Calculated properties

harmonic transition-state theory on optB88-vdW//rev-vdW-DF2 gives the dissociation of Ru(acac)3* into Ru(acac)2* and acac* on Ru(101̄5) with 10.6 preadsorbed B atoms per nm² (1.69 nm² cell, acac: acetylacetonate) (remark: the same calculation in rev-vdW-DF2 missed its lab check on clean surfaces' barriers; the surface itself rearranges; the search may have missed a lower arrangement of the layer; DFT didn't follow the whole path; may be too fast, as any rise to the separated fragments isn't counted) a reactive sticking coefficient at 300 °C (log10) of 0.0.
harmonic transition-state theory on r2SCAN+rVV10//rev-vdW-DF2 predicts that the elementary step MoF₆* → MoF₅* + F* on CH₃-covered Mo(321) with 5.4 preadsorbed CH₃ per nm² (supercell area of 1.11 nm²) (remark: the same calculation in rev-vdW-DF2 missed its lab check on clean surfaces' barriers; may be too fast, as any rise to the separated fragments isn't counted; further bonds break past the saddle) has a log10 γ (reaction probability per gas-phase collision with the surface, no blocking by the layer, 300 °C) of 0.0.
harmonic transition-state theory on RPBE//rev-vdW-DF2 gives the reaction Rh(acac)(cod)* → Rh(cod)* + acac* on Rh(211) precovered with 5.6 Al per nm² (1.78 nm² cell, acac: acetylacetonate, cod: 1,5-cyclooctadiene) (remark: no saddle was found on the path; may be too fast, as any rise to the separated fragments isn't counted) a reactive sticking coefficient at 300 °C (log10) of -3.0.